Ta₂AlC MAX phase, substitutional germanium impurity at the aluminum site, 1/8 substitution by PBEsol → N(E) within ~0.4 eV of EF 0.335 states/eV per atom
LaRhNiSi₂ [I4̄m2, tetragonal] by PBEsol → volume per atom 16.6 Å3/atom
Pt12Pd3Ga [P4/mmm], neutral Pt vacancy (site 2 of 5), 32-atom cell, from the pure elements by r2SCAN → ΔEf 0.49 eV
HfP₂S₆ [Fdd2, orthorhombic], substitutional tellurium impurity at the phosphorus site, 1/8 substitution by r2SCAN → ΔE_sub 2.69 eV
(112̄0)-oriented TaWC₂ surface [P6̄m2, hexagonal], 5.9 Å thin film by HSEsol (remark: doubtful: it includes the strain energy of another functional's geometry) → surface energy 3.61 J/m2
BaCaZnS3 [Cmcm] by HSE06 → calculated widest DOS gap near the Fermi level EF 3.136 eV, calculated HOMO-LUMO energy gap ΔEHL 3.136 eV
MnPbTeO₆ [P312, trigonal], neutral vacancy on the oxygen sublattice, supercell size: 27 atoms by r2SCAN+rVV10 (remark: not the ground state) → total spin magnetic moment of the cell 9 μB, maximum atom-resolved spin moment 2.666 μB
HfNbCrN₃ [C2/m, monoclinic] by PBEsol (remark: not the ground state) → ΔEf -1.18 eV per atom